Compound & Symmetry & System & Theory & Ionization potential (IP) [eV] \\
\hline
C$_{2}$H$_{10}$CdCl$_{4}$N$_{2}$ & P2$_{1}$/c & (1 0 0) surface, outermost layer half a layer of Cd, subsurface Cl, from the bulk band edges & r2SCAN+rVV10 & 7.57 \\